DFT results

At the r²SCAN level, SiBi3O7 (C2221) (remark: doubtful: the average over energy may be far from the value at the Fermi level itself, and can even change the other way) shows a density of states within about 0.4 eV of the Fermi level of 0.270 states/eV per atom.
At the DD-r2SCANH level, C4H4FN3O (P21/c, monoclinic) (pressure: 6 GPa) shows a calculated smallest direct gap of 5.768 eV.
According to r²SCAN, CoB (I41/amd) (+1% biaxial strain in the (001) plane, other dimensions held) has a calculated band gap of 0.0 eV. In the lab, unstrained CoB (Pnma) shows a band gap of 0 eV (a metal, no gap).
At the r²SCAN level, Hg6S4SeTe (P3m1, trigonal) (uniaxially strained by -3% along [11-20]) shows a lattice constant a of 4.319 Å, a lattice constant c of 21.30 Å, a density of 7.605 g/cm³, a mean distance to the nearest neighbour of 2.592 Å, a shortest distance from Se to its first shell of neighbours of 2.657 Å and a longest distance from Se to its first shell of neighbours of 2.682 Å.
According to DD-RSH-CAM, Cs4Au2AsP (Amm2, orthorhombic) has a calculated band gap of 1.7 eV.
According to GGA-PBEsol, Cd2OTe (I-42d, tetragonal) (+1.5% biaxial (100) strain at constant perpendicular cell length) has a density of states within about 0.2 eV of the Fermi level of 0.142 states/eV per atom, an energy relative to the unstrained cell of 4.237 meV/atom and a mean in-plane stress, positive in tension of 1.950 GPa.
According to r²SCAN, La326 (La3Ni2O6) (I4/mmm, tetragonal) (pressure: 8 GPa) (remark: doubtful: two programs disagree under PBEsol) has a density of states within about 0.4 eV of the Fermi level of 0.181 states/eV per atom.
At the SCAN level, SrMgCu2As2 (P-3m1, trigonal) (remark: doubtful: the gap is so narrow that the bands may be crossed or inverted) shows a calculated band gap of 0.0 eV.
According to MACE-MPA-0 (machine-learned potential), MnFe2PtNi2 (P4mm, tetragonal) (under biaxial strain of +2% in the (001) plane) has an energy relative to the unstrained cell of 3.848 meV/atom and a mean in-plane stress, positive in tension of 2.187 GPa.
According to GGA-PBEsol, Ca2CdCuO4 (Cmmm, orthorhombic) has a volume of 13 Å³ per atom.
At the PBEsol+DMFT level, NbO (Pm-3m) shows a largest lasting moment of a d shell in the paramagnet of 0.111 μB, a largest instantaneous moment of a d shell of 1.583 μB and a mass enhancement of the quasiparticles of 1.127.
According to rVV10, silicon tetrafluoride (SiF4) (C2/c, monoclinic) (+2% biaxial (001) strain at constant perpendicular cell length) (remark: doubtful) has a hole mass (harmonic mean over directions) of 7.398 m_e.
At the MACE-MPA-0 (machine-learned potential) level, Fe2Co3PtNi2 (Pmm2, orthorhombic) shows a shear modulus (Hill average) of 87.43 GPa, a Young's modulus (Hill average) of 228.6 GPa, a Poisson's ratio (Hill average) of 0.307, a longitudinal speed of sound in a polycrystal of 5.494 km/s, a transverse speed of sound in a polycrystal of 2.897 km/s and an elastic Debye temperature of 421.5 K.
At the GGA-PBEsol level, A15 V3Ge (Pm-3n, cubic) (+1.5% strain along the [110] axis, no transverse cell relaxation) shows a density of states within about 0.2 eV of the Fermi level of 1.531 states/eV per atom, an energy relative to the unstrained cell of 1.815 meV/atom and a uniaxial stress, positive in tension of 3.682 GPa.
According to GGA-PBEsol, NaRuFeP2 (F222, orthorhombic) (F222 ordering) (remark: doubtful: it relaxed to a cell whose proportions differ from the given one's by over 8%) has a volume of 14 Å³ per atom.
At the HLE17 level, gallium monoxide (GaO) (P41212, tetragonal) shows a calculated smallest direct gap of 4.394 eV.